Calculated properties

Sn2BaCs2S4 [C2/m, monoclinic], (010) face, 8.3 Å thick film; LDA (remark: doubtful: it includes the strain energy of another functional's geometry); surface energy γ: 0.27 J/m²
Ta4Mo [I4/m]; PET-OMAD-S (machine-learned potential) (remark: without LO-TO splitting); highest-frequency Γ mode without LO–TO splitting: 212 cm⁻¹
Ni4Sr3Sb4 [I-42m, tetragonal], neutral antimony on the nickel site, supercell of 33 atoms; GGA-PBEsol; density of states within about 0.4 eV of the Fermi energy: 0.631 states/eV per atom
AlRuZr [P31m, trigonal], neutral zirconium-site vacancy, supercell of 27 atoms; rev-vdW-DF2; density of states within about 0.4 eV of the Fermi energy: 0.655 states/eV per atom
GaKSe2 [C2/c, monoclinic]; optB88-vdW; conduction-band effective mass: 0.24 m_e
Sn2Sc2Mg [P4/mbm, tetragonal], (100) face, 7.4 Å thick film; HSE (remark: doubtful: it includes the strain energy of another functional's geometry); surface energy γ: 1.15 J/m²
alamosite (lead(II) metasilicate), neutral lead-site vacancy (site 3 of 3), vs. pure elements, 60 atoms/cell; r²SCAN; formation energy: 5.02 eV
Zn5Rh2La [Immm, orthorhombic], silver replacing zinc (9-fold site), 1 in every 20 substituted; GGA-PBEsol; density of states within about 0.4 eV of the Fermi energy: 0.459 states/eV per atom
NiCs2Po2 [Immm, orthorhombic], (010) face, 4.2 Å thick film; HSE12 (remark: doubtful: it includes the strain energy of another functional's geometry); surface energy γ: 0.39 J/m²
ordered In0.5Ga0.5Se [P3m1, trigonal], freestanding sheet, 3-layer slab; vdW-DF-cx; cleaving energy: 0.25 J/m²
Cu4ScInAl2S4Se4 [C2]; GGA-PBEsol; orientationally averaged effective hole mass (harmonic average): 0.471 m_e; enthalpy of mixing ΔH_mix from the C2 end members Cu2InAlS2Se2 and Cu2ScAlS2Se2: 0.698 meV/atom
BiCu7O12 [Im-3, cubic], neutral oxygen-site vacancy, vs. pure elements, 40 atoms/cell; GGA-PBEsol; formation energy: 1.01 eV